Calculated properties

When a Zn atom (bonded to 4 O; 3.91 Å from the defect) at an O vacancy holding two H (charge 0; as two H on metals; the missing O was bonded to 2 In, 1 Ga and 1 Zn; nearest metals Ga at 1.8 Å, In at 2.2 Å, In at 2.3 Å, Zn at 2.3 Å and In at 3.6 Å) in a-InGaZnO4 (cooling rate 270 K/ps) is calculated with r2SCAN (remark: not checked against measurements; a learned potential made the glass; with the core hole its sign may differ), the initial-state Zn 1s core-level binding energy shift relative to the Zn average in the defect-free film is 0.09 eV and the Zn 1s binding energy shift in the initial-state approximation, relative to the same atom without the defect is 0.31 eV. When a Zn atom (bonded to 4 O; 3.90 Å from the defect) at an O vacancy (charge 0; the missing O was bonded to 3 In and 1 Ga; nearest metals Ga at 1.6 Å, In at 1.9 Å, In at 2.4 Å, In at 2.4 Å and Ga at 3.5 Å) in amorphous In-Ga-Zn oxide (In:Ga:Zn = 2:1:2) is calculated with r2SCAN (remark: not checked against measurements; a learned potential made the glass; with the core hole its sign may differ), the initial-state Zn 1s core-level binding energy shift relative to the Zn average in the defect-free film is 0.27 eV and the Zn 1s binding energy shift in the initial-state approximation, relative to the same atom without the defect is -0.07 eV.